Computed values

| Formula | Space group | System | Method | Remark | Result |
|---|---|---|---|---|---|
| TaW3Mo3N7 | Cm | neutral W vacancy (site 1 of 3), 42-atom cell | DFT (r2SCAN) | - | near-Fermi-level density of states (DOS, window half-width ≈ 0.4 eV) 0.390 states/eV per atom |
| Mg2RuIn | No. 194 | (0001) surface, 12.5 Å film | DFT (PBEsol) | - | E_vac − E_F 3.33 eV |
| FeAl | Pm-3m | Au substituting for Fe, 1 in 16 | PBEsol+DMFT | - | maximum long-time d-shell magnetic moment in the paramagnetic phase 0.673 Bohr magnetons; highest instantaneous on-site magnetic moment of the d electrons 1.767 Bohr magnetons |
| Ti2SiAs3 | P-4m2 | neutral Si vacancy, 24-atom cell | r2SCAN-L | - | near-Fermi-level density of states (DOS, window half-width ≈ 0.4 eV) 0.363 states/eV per atom |
| Cu2HgSiS4 | No. 31 | Tl_Hg defect, 1 in 4 | sX-LDA | doubtful: a hybrid seldom loses a moment, so this one has probably kept a false state from its start | calculated maximum gap around the Fermi energy 1.000 eV; calculated ε(lowest unoccupied) − ε(highest occupied) 0.000 eV; net spin magnetisation per cell 0.004 Bohr magnetons; largest atomic spin magnetic moment 0.001 Bohr magnetons |
| IrBiSe | No. 14 | (010) surface, 9.5 Å film | BEEF-vdW | doubtful: it includes the strain energy of another functional's geometry | surface formation energy 0.90 J/m² |
| LaAlNb2O8 | No. 3 | - | DFT (PBEsol) | doubtful | hole effective mass (harmonic mean over directions) 1.269 m₀ |
| TaNbMoP3 | P3m1 | - | N12-SX | - | near-Fermi-level density of states (DOS, window half-width ≈ 0.4 eV) 0.287 states/eV per atom |
| CaZn2Sn2 | I4/mmm | - | DFT (r2SCAN) | - | V/N 23.3 Å3/atom |
| Cd6SSe3Te2 | Pm | neutral Cd vacancy (site 5 of 6), 24-atom cell, from the pure elements | DFT (LDA) | doubtful: it includes the strain energy of another functional's geometry | E_form 3.16 eV |
| Sr2Cu3S5 | Immm | - | MACE-MPA-0 (machine-learned potential) | - | Γ-point frequency of the computational cell's topmost phonon branch 305.8 cm^-1 |
| Mn3ReO6 | No. 14 | - | DFT (PBEsol) | not the ground state; doubtful | E_f -1.44 eV per atom |